Task: estimate the r2SCAN+D4+SOC result for Ga5Al2As4Sb3 (space group R3m, rhombohedral).
Answer: formation enthalpy -0.33 eV atom⁻¹